compound & symmetry & system & method & remark & result \\
\hline
bixbyite In$_2$O$_3$ & Ia$\bar{3}$ & carbon replacing indium, crystallographic site 24d, x/a = 0.28, y/b = 0, z/c = 0.25 & HSE06 & - & transition level above valence band (+1/0) 2.57 eV; transition level below conduction band (+1/0) 0.03 eV \\
wurtzite AlN & P6$_3$mc & antimony replacing aluminum, defect formation energy minimized over growth conditions & r2SCAN with HSE06 band edges & - & formation energy with Fermi level in mid gap 4.30 eV \\
Fe$_2$Ga$_2$S$_5$ & P6$_3$/mmc & - & r2SCAN+rVV10 & - & energy of formation -0.66 eV/atom \\
wurtzite BeO & - & Cl$_{i}$ migration, 1- charge state & HSE06 & this method missed its lab check & migration barrier (in all three dimensions) 2.00 eV \\
HfSiO$_4$ & I4$_1$/amd & pair made of titanium replacing hafnium and the hydrogen interstitial & PBE0 & - & binding energy (positive if they attract) (Ti_Hf(0) + H_i(+1) → Ti_Hf–H_i(+1)) 0.25 eV; binding energy (positive if they attract) (Ti_Hf(-1) + H_i(+1) → Ti_Hf–H_i(0)) 0.71 eV; binding energy (positive if they attract) (Ti_Hf(-1) + H_i(-1) → Ti_Hf–H_i(-2)) -0.29 eV; binding energy (positive if they attract) (Ti_Hf(-2) + H_i(-1) → Ti_Hf–H_i(-3)) -0.46 eV \\
Mg$_2$ZnO$_3$ & P$\bar{3}$m1 & hydrogen interstitial, defect formation energy minimized over growth conditions & r2SCAN with HSE06 band edges & - & formation energy with Fermi level at valence band top (charge +1) -0.90 eV; formation energy with Fermi level at valence band top (charge -1) 7.82 eV \\
Mg$_{0.244}$Pb$_{0.756}$Se & Fm$\bar{3}$m & random substitutional alloy & r2SCAN+rVV10 & - & energy of formation -0.83 eV/atom \\
Ba$_3$CaRuO$_6$ (01$\bar{1}$2) surface & R$\bar{3}$c & O termination above Ba, from the bulk band edges & r2SCAN & - & electron affinity 2.88 eV \\